Calculations on RuFeY2(111) in I4/mmm with r²SCAN yield an electron work function of 2.82 eV.
Calculations on Co2TaZr(210) in P21/m (spin polarisation off) with PBEsol yield an electron work function of 4.23 eV.
Calculations on the (110) surface of Ca3Bi2O in Cmcm with r2SCAN+rVV10 yield an electron work function of 3.95 eV.
With r²SCAN, we obtain for Al5Mn2(110) in P4/mbm an electron work function of 4.31 eV.